Calculated properties

Task: estimate the r2SCAN+rVV10 result for Ca3AsP2 [P-62m].
Answer: magnetization M 0.00 Bohr magnetons per atom

Q: What does r2SCAN+rVV10 give for InSbTe4 [Cmc21]?
A: The magnetization M is 0.00 Bohr magnetons per atom.

Q: What does HSE06 give for Ag2MoO4 [Fd-3m]?
A: The magnetization M is 0.00 Bohr magnetons per atom.

Q: What does r²SCAN give for VW3 [Fm-3m]?
A: The magnetization M is 0.00 Bohr magnetons per atom.

Q: What does HSE06 give for ZnMg2P2 [P3m1]?
A: The magnetization M is 0.00 Bohr magnetons per atom.

Task: estimate the r²SCAN result for HgNi2Zr2 [P4/mbm].
Answer: magnetization M 0.00 Bohr magnetons per atom

Task: estimate the r²SCAN result for NiPrSb2 [P4/nmm] (remark: 4f moments left out).
Answer: magnetization M 0.00 Bohr magnetons per atom

Q: What does r²SCAN give for WTi2O6 [P-31m]?
A: The magnetization M is 0.22 Bohr magnetons per atom.

Task: estimate the HSE06 result for rhombohedral BaCN2.
Answer: magnetization M 0.00 Bohr magnetons per atom

Q: What does r2SCAN+rVV10 give for InCuI4 [I-4]?
A: The magnetization M is 0.00 Bohr magnetons per atom.

Q: What does r2SCAN+rVV10 give for Sr2Zn3P2O14Te2 [P21/c]?
A: The magnetization M is 0.00 Bohr magnetons per atom.

Task: estimate the r²SCAN result for Sr5Si2N6 [P212121].
Answer: magnetization M 0.00 Bohr magnetons per atom

Task: estimate the r²SCAN result for Al40Sc23BiO96 [C222].
Answer: magnetization M 0.00 Bohr magnetons per atom

Task: estimate the r²SCAN result for CrAg2O4 [Pnma].
Answer: magnetization M 0.00 Bohr magnetons per atom

Q: What does r²SCAN give for V7CrCa12O32 [P1] (remark: the magnetic order is undecided)?
A: The magnetization M is 0.02 Bohr magnetons per atom.

Task: estimate the r²SCAN result for V16Ni4Cu3PbO48 [C2] (remark: the magnetic order is undecided).
Answer: magnetization M 0.12 Bohr magnetons per atom

Task: estimate the rev-vdW-DF2 result for ScSeI [Pmmn].
Answer: magnetization M 0.00 Bohr magnetons per atom

Q: What does r²SCAN give for NpTm6O12 [R-3] (remark: 4f moments left out; the magnetic order is undecided)?
A: The magnetization M is 0.05 Bohr magnetons per atom.

Task: estimate the r2SCAN+rVV10 result for PtBa2O3 [Immm].
Answer: magnetization M 0.00 Bohr magnetons per atom

Task: estimate the r2SCAN+rVV10 result for Tl2CdGeTe4 [I-42m].
Answer: magnetization M 0.00 Bohr magnetons per atom

Task: estimate the r²SCAN result for CuBiOS [P4/nmm].
Answer: magnetization M 0.00 Bohr magnetons per atom

Q: What does r²SCAN give for Ni3Y3Si [Cmcm]?
A: The magnetization M is 0.00 Bohr magnetons per atom.

Task: estimate the r2SCAN+rVV10 result for PdHfTe2 [P21/c].
Answer: magnetization M 0.00 Bohr magnetons per atom

Q: What does r2SCAN+U give for W2MgO6 [Pmn21]?
A: The magnetization M is 0.00 Bohr magnetons per atom.

Task: estimate the r²SCAN result for Nb8BaO14 [Pbam].
Answer: magnetization M 0.00 Bohr magnetons per atom

Task: estimate the r²SCAN result for MgZnS2 [P-4m2].
Answer: magnetization M 0.00 Bohr magnetons per atom

Task: estimate the r²SCAN result for Zn3Ba2F10 [C2/m].
Answer: magnetization M 0.00 Bohr magnetons per atom

Q: What does r²SCAN give for BaGe4O9 [C2]?
A: The magnetization M is 0.00 Bohr magnetons per atom.

Task: estimate the PBEsol result for Mg7Ag16PoO32 [I-4].
Answer: magnetization M 0.00 Bohr magnetons per atom

Task: estimate the r²SCAN result for In5Ni3Y2 [Cmc21].
Answer: magnetization M 0.00 Bohr magnetons per atom

Q: What does r2SCAN+rVV10 give for RuSb16Si16Te47 [P1]?
A: The magnetization M is 0.00 Bohr magnetons per atom.

Q: What does B3LYP give for Ag8LuLa7O16 [R-3m]?
A: The magnetization M is 0.00 Bohr magnetons per atom.